Simulation summary

crystal	space group	method	ΔH_mix relative to BaAs2Bi (C2/m) and BaSb2Bi (C2/m) [meV/atom]
BaSbAsBi	Cm	r²SCAN+D3(BJ)-ATM	6.840